Simulation summary

formula	symmetry	functional	color coordinate L*	color coordinate a*	b* value	chroma in the CIE L*a*b* colour space
ε-AuSn2	-	DFT-r2SCAN	87	0.00	-1	1
NiIrZn	I4mm	DFT-r2SCAN	86	-1	2	2
In5Bi	R32	DFT-r2SCAN	94	0.00	0.00	0.00
HoCd3	Cmcm	DFT-r2SCAN	81	1	5	5
Pd3PtCu2	Cmmm	DFT-r2SCAN	86	0.00	6	6
Hf4ON	I41md	DFT-r2SCAN	70	2	-2	3
PdPtBi	C2/m	DFT-r2SCAN	81	2	5	5
Ti4MnRh5	P4/mmm	DFT-r2SCAN	74	1	-3	3
Hf4AlGe	P4/mcc	DFT-r2SCAN	73	-2	-2	3
Ba2Ag2In3	C2/m	DFT-r2SCAN	79	1	3	3
Ni5CuGa6	Cmmm	DFT-r2SCAN	76	-6	4	7
TiCoCuIn	F-43m	DFT-r2SCAN	72	-1	1	1
BiSc4Te2Se	P2/m	DFT-r2SCAN	62	4	-3	4
La4PdAl12	Im-3m	DFT-r2SCAN	83	-3	0.00	3
Ba4In2P	I4/mmm	DFT-r2SCAN	66	-4	0.00	4
LaV2Ir2	I4/mmm	DFT-r2SCAN	78	-3	10	11
PdPt12Cu3	P4/mmm	DFT-r2SCAN	89	0.00	4	4
NbAuAl	P-6m2	DFT-r2SCAN	78	-3	4	4
Sr2Pt4CuAs3	P-4m2	DFT-r2SCAN	74	-1	1	1
Sr2PtSi2	C2/m	DFT-r2SCAN	70	-6	3	7
Ba2MgZn	P4/mmm	DFT-r2SCAN	81	-12	5	13
CaBe2Ge2-type ThNi2P2	-	DFT-r2SCAN	76	0.00	6	6
Mg5GaSn4	P4/mmm	DFT-r2SCAN	89	2	-1	2
Y2NiRh2Si3	Amm2	DFT-r2SCAN	76	2	8	9